We ran rev-vdW-DF2 on r²SCAN+rVV10 geometries on one NH3 molecule in silicon-rich hydrogenated amorphous silicon nitride (SiN:H) with 13% H (modelled as Si52N56H16) (at one cell's lowest site, centred 1.14 Å from the nearest atom of the undisturbed glass, closest contact H to N 1.72 Å) (remark: not checked against measurements; the glass is a bond-switching model; bonds of the glass change; for the intact gas, which may also react with the glass) and found that its solution energy E_sol (gas-phase reference, negative = bound) is 1.87 eV.
We ran PBEsol on r²SCAN geometries on the point defect Os_V in vanadium aluminum carbide (V2AlC) (P63/mmc, no. 194) (remark: not checked against measurements) and found that its Os impurity formation energy, referenced to bulk Os and bulk V is 1.41 eV.
We ran RPBE on r²SCAN geometries on the point defect Mn_N in niobium nitride (NbN) (P-6m2, no. 187) (remark: not checked against measurements) and found that its defect formation energy of dissolved Mn, chemical potentials set by bulk Mn and N2 is 6.50 eV.
When boron trapped by the aluminum vacancy in purple plague (AuAl2) (Fm-3m, no. 225) (B–vacancy complex with 7 Al and 1 Au neighbours plus one Au-on-Al antisite, vacancy formation included, μ_B = α-rhombohedral B, μ_Al = pure Al) is calculated with r²SCAN (remark: not checked against measurements), the solution energy without ZPE correction is 2.48 eV.
When the point defect Ni_B in tantalum diboride (TaB2) (P6/mmm, no. 191) is calculated with optB86b-vdW on r²SCAN geometries (remark: not checked against measurements), the Ni impurity formation energy, referenced to bulk Ni and bulk B is -0.51 eV.
When an Co atom dissolved interstitially in amorphous TiSi2O6 (charge state +2, EF at midgap, averaged over the lowest-energy site of each cell) is calculated with r²SCAN+rVV10 on r²SCAN geometries (remark: not checked against measurements; a learned potential made the glass; the glass settled further in some cells), the solution energy with respect to elemental bulk Co is 0.05 eV and the solution energy relative to a free Co atom is -4.84 eV.
When an Mo atom dissolved interstitially in amorphous GeSe (charge state +1, EF at midgap, averaged over the lowest-energy site of each cell) is calculated with r²SCAN+rVV10 on r²SCAN geometries (remark: not checked against measurements; a learned potential made the glass), the solution energy with respect to elemental bulk Mo is 0.39 eV and the solution energy relative to a free Mo atom is -5.60 eV.
We ran RPBE on r²SCAN geometries on the point defect Sb_Si in pentatitanium trisilicide (Ti5Si3) (P63/mcm, no. 193) (element-rich limits at μi = μi(pure element) or where a vacancy formation energy reaches zero, other compounds neglected) (remark: not checked against measurements) and found that its heat of solution of bulk antimony at the Ti-rich limit is -0.96 eV and its heat of solution of bulk antimony at the Si-rich limit is 1.04 eV.
When the point defect Ga_Al in platinum dialuminide (PtAl2) (Fm-3m, no. 225) is calculated with PBEsol on r²SCAN geometries (remark: not checked against measurements), the Ga impurity formation energy, referenced to bulk Ga and bulk Al is 0.40 eV.
When Mo on Si's site in IrSi (Pnma) is calculated with optB86b-vdW on r²SCAN geometries (remark: not checked against measurements), the Mo impurity formation energy, referenced to bulk Mo and bulk Si is 2.34 eV.
We ran r²SCAN on Hf on Al's site in OsAl (Pm-3m) (rich limits set by the pure elements or spontaneous vacancies, ignoring other compounds) (remark: not checked against measurements) and found that its heat of solution of bulk hafnium at the Os-rich limit is -1.33 eV and its heat of solution of bulk hafnium at the Al-rich limit is -0.44 eV.
We ran PBEsol on rescaled RPBE geometries on S bound to a monovacancy in cobalt (Co) (P63/mmc, no. 194) (ferromagnetic host, sulfur adjacent to 12 cobalt atoms, counting the energy to form the vacancy, supplied by H2S giving off H2) (remark: not checked against measurements) and found that its solution energy without ZPE correction is 0.42 eV and its dissolution energy with RPBE zero-point correction is 0.29 eV.
When an interstitial Ag solute atom in hydrogenated amorphous silicon carbonitride SiCN:H (21% H) (charge state +1, EF at midgap, averaged over the lowest-energy site of each cell) is calculated with PBEsol on r²SCAN geometries (remark: not checked against measurements; the glass is a bond-switching model; the guest binds to a flaw of the glass in some cells; the glass settled further in some cells), the solution energy with respect to elemental bulk Ag is 1.59 eV and the solution energy relative to a free Ag atom is -1.50 eV.
We ran optB86b-vdW on r²SCAN geometries on Cd on Ta's site in Ta4N3 (I4/mmm) (vacancy-ordered rock-salt structure, the lowest of the inequivalent sites) (remark: not checked against measurements) and found that its Cd impurity formation energy, referenced to bulk Cd and bulk Ta is 3.11 eV.
We ran optB86b-vdW on r²SCAN geometries on the point defect Sc_Mo in molybdenum mononitride (MoN) (Pnma, no. 62) (element-rich limits at μi = μi(pure element) or where a vacancy formation energy reaches zero, other compounds neglected) (remark: not checked against measurements; the perfect host can distort, which makes this less sure) and found that its heat of solution of bulk scandium at the Mo-rich limit is -2.55 eV and its heat of solution of bulk scandium at the N-rich limit is -3.62 eV.
When nitrogen trapped by the carbon vacancy in Ti2AlC (P63/mmc, no. 194) (N adjacent to 6 Ti, relative to the defect-free crystal and gas-phase N2, pure C as reservoir for the removed C) is calculated with PBEsol on rescaled r²SCAN geometries (remark: not checked against measurements), the solution energy without ZPE correction is -2.32 eV and the ZPE-corrected solution energy (ZPE from r2SCAN) is -2.29 eV.